Within DFT-r2SCAN, intermetallic Y₃Mg₂Pd₂ [Cmmm] is found to have a second-order elastic constant C44 of 23.6 GPa, a second-order elastic constant C55 of 47.8 GPa and a second-order elastic constant C66 of 44.0 GPa.
Within DFT-r2SCAN, HgMo₆S₈ (mercury molybdenum sulfide) [R3̄] is found to have a second-order elastic constant C15 of 3.2 GPa.
Within r2SCAN+rVV10, 1T-hafnium(IV) sulfide is found to have a second-order elastic constant C11 of 153 GPa, a second-order elastic constant C12 of 28.2 GPa, a second-order elastic constant C13 of 8.3 GPa, a second-order elastic constant C33 of 37.0 GPa, a second-order elastic constant C44 of 10.2 GPa and a second-order elastic constant C14 of -3.2 GPa.
cuprous hydride (CuH) [P6₃mc] was studied in DFT-r2SCAN, where its second-order elastic constant C11 equals 167 GPa, its second-order elastic constant C12 equals 94.8 GPa, its second-order elastic constant C13 equals 94.4 GPa, its second-order elastic constant C33 equals 167 GPa and its second-order elastic constant C44 equals 37.3 GPa.
Sr₂CuAuAs₂ (strontium copper gold arsenide) [P6̄m2] was studied in DFT-r2SCAN, where its second-order elastic constant C11 equals 144 GPa, its second-order elastic constant C12 equals 55.9 GPa, its second-order elastic constant C13 equals 27.5 GPa, its second-order elastic constant C33 equals 86.3 GPa and its second-order elastic constant C44 equals 32.8 GPa.
Within r2SCAN+U, NiTi₂O₅ (nickel titanium oxide) [C2/c] is found to have a second-order elastic constant C44 of 84.6 GPa, a second-order elastic constant C55 of 84.6 GPa, a second-order elastic constant C66 of 80.8 GPa, a second-order elastic constant C15 of 11.8 GPa, a second-order elastic constant C25 of 17.0 GPa and a second-order elastic constant C35 of -14.1 GPa.
Zr₄GeTe₄ [C2/m] was studied in r2SCAN+rVV10, where its second-order elastic constant C46 equals -11.6 GPa.
SrCa₂S₃ (strontium calcium sulfide) [Immm] was studied in DFT-r2SCAN, where its second-order elastic constant C11 equals 109 GPa, its second-order elastic constant C12 equals 22.1 GPa, its second-order elastic constant C13 equals 42.9 GPa, its second-order elastic constant C22 equals 128 GPa, its second-order elastic constant C23 equals 22.2 GPa and its second-order elastic constant C33 equals 109 GPa.
Zn₂OS [I4̄2d] was studied in DFT-r2SCAN, where its second-order elastic constant C11 equals 134 GPa, its second-order elastic constant C12 equals 92.8 GPa, its second-order elastic constant C13 equals 94.7 GPa, its second-order elastic constant C33 equals 141 GPa, its second-order elastic constant C44 equals 61.6 GPa and its second-order elastic constant C66 equals 52.4 GPa.
NaBeAs [P63/mmc] was studied in DFT-r2SCAN, where its second-order elastic constant C11 equals 165 GPa, its second-order elastic constant C12 equals 33.9 GPa, its second-order elastic constant C13 equals 9.6 GPa, its second-order elastic constant C33 equals 58.1 GPa and its second-order elastic constant C44 equals 20.2 GPa.
Within DFT-r2SCAN, Sr₅Si₂N₆ [C2/m] is found to have a second-order elastic constant C46 of -5.8 GPa.
Within DFT-r2SCAN, zinc platinocyanide (ZnPt(CN)₄) [P4₂/mcm] is found to have a second-order elastic constant C11 of 51.2 GPa, a second-order elastic constant C12 of 51.2 GPa, a second-order elastic constant C13 of 73.7 GPa, a second-order elastic constant C33 of 128 GPa, a second-order elastic constant C44 of -0.1 GPa and a second-order elastic constant C66 of 9.2 GPa.
Within r2SCAN+U, blödite-type Na₂Co(SO₄)₂·4H₂O is found to have a second-order elastic constant C11 of 61.7 GPa, a second-order elastic constant C12 of 27.0 GPa, a second-order elastic constant C13 of 29.3 GPa, a second-order elastic constant C22 of 58.3 GPa, a second-order elastic constant C23 of 20.7 GPa and a second-order elastic constant C33 of 76.1 GPa.
Within DFT-r2SCAN, Bi₂MgO₅ (bismuth magnesium oxide) [Cmcm] is found to have a second-order elastic constant C11 of 217 GPa, a second-order elastic constant C12 of 76.8 GPa, a second-order elastic constant C13 of 62.9 GPa, a second-order elastic constant C22 of 150 GPa, a second-order elastic constant C23 of 72.0 GPa and a second-order elastic constant C33 of 172 GPa.
Within DFT-r2SCAN, Cu₃OF₅ [P1̄] is found to have a second-order elastic constant C45 of 6.0 GPa, a second-order elastic constant C46 of 5.5 GPa and a second-order elastic constant C56 of 13.1 GPa.
La₂YScO₆ (lanthanum yttrium scandium oxide) [P2₁/c] was studied in DFT-r2SCAN, where its second-order elastic constant C11 equals 262 GPa, its second-order elastic constant C12 equals 121 GPa, its second-order elastic constant C13 equals 107 GPa, its second-order elastic constant C22 equals 257 GPa, its second-order elastic constant C23 equals 104 GPa and its second-order elastic constant C33 equals 225 GPa.